Simulation summary

- α-aluminum(III) oxide [R-3c], magnesium-magnesium pair (Mg_Al–Mg_Al), charge -1, spin 1/2, about C1 symmetry, nucleus: Al with 6 O at 1.83 to 1.95 Å, 1.95 Å from the atom with the most spin: DFT-HSE06 (remark: the isotropic part lacks core polarization) ²⁷Al principal hyperfine constant Aii (smallest in magnitude) -12.0 MHz, intermediate-magnitude principal value of the ²⁷Al hyperfine tensor -14.8 MHz, ²⁷Al principal hyperfine constant Aii (largest in magnitude) -15.0 MHz
- aluminium nitride, rhenium at the aluminum position (Re_Al), charge -1, spin 5/2, about C3v symmetry, nucleus: Al with 4 N at 1.89 Å, 5.14 Å from the atom with the most spin: DFT-HSE06 (remark: the isotropic part lacks core polarization) ²⁷Al principal hyperfine constant Aii (smallest in magnitude) 2.25 MHz, intermediate-magnitude principal value of the ²⁷Al hyperfine tensor 2.25 MHz, ²⁷Al principal hyperfine constant Aii (largest in magnitude) 3.09 MHz